Simulation summary

Within LDA, monoclinic PdPtTeSe3 (Pc) (remark: doubtful: it includes the strain energy of another functional's geometry) is found to have an energy of formation of -0.2 eV per atom.
tetragonal ZnCdMg2S4 (P4mm) was studied in PBE+D2 (remark: doubtful), where its mean electron mass equals 0.31 electron masses.
Within LDA, a nanosheet of MoCrO6 (biaxially strained in plane by -1%) (remark: doubtful) is found to have an electron affinity of 7.6 eV.
Within PBE+D3(BJ), monoclinic WNbS3Te (Pm) ((001)-plane biaxial strain: +1%) is found to have a lattice constant a of 5.797 Å, a lattice constant b of 3.338 Å, a lattice constant c of 12.28 Å, a density of 6.997 g/cm³, a mean distance to the nearest neighbour of 2.476 Å and a shortest distance from Nb to its first shell of neighbours of 2.423 Å.